With r2SCAN, we obtain for the Pd-Pt-Cu compound Pd<sub>2</sub>Pt<sub>3</sub>Cu (space group C2/c, no. 15) a DOS at E<sub>F</sub> with SOC of 1.23 per eV per atom.
With r2SCAN, we obtain for FeCoIr4 (space group Cmc21) a DOS at E<sub>F</sub> with SOC of 0.90 per eV per atom and an E<sub>coh</sub> (SOC) of 5.82 eV/atom.
With r2SCAN, we obtain for Rh3Pt2Ga3 (space group Immm) a DOS at E<sub>F</sub> with SOC of 0.61 per eV per atom.
With r2SCAN, we obtain for CaIn6Sn2 (space group P-3m1) a DOS at E<sub>F</sub> with SOC of 0.42 per eV per atom.
With r2SCAN, we obtain for the Pd-Au-Zn compound PdAuZn<sub>5</sub> (space group P4/mmm, no. 123) a DOS at E<sub>F</sub> with SOC of 0.29 per eV per atom.
Calculations on the Ta-Pd-Al compound TaPd<sub>8</sub>Al<sub>2</sub> (space group Immm, no. 71) with r2SCAN yield a DOS at E<sub>F</sub> with SOC of 0.32 per eV per atom.
Calculations on MnIr2Pt (space group P4/mmm) with r2SCAN yield a DOS at E<sub>F</sub> with SOC of 0.73 per eV per atom and an E<sub>coh</sub> (SOC) of 5.57 eV/atom.
Calculations on the Ca-Pt-Al compound Ca<sub>3</sub>Pt<sub>4</sub>Al<sub>7</sub> (space group C2/m, no. 12) with r2SCAN yield a DOS at E<sub>F</sub> with SOC of 0.35 per eV per atom and an E<sub>coh</sub> (SOC) of 4.63 eV/atom.